First-principles data

Gd3SbO3 [C2/m], Ba substituting for Gd (site 2 of 3), 16.7% Ba / HSE03 (remark: not the ground state) / total magnetic moment per cell 34.8 μB / maximum local spin moment 6.927 μB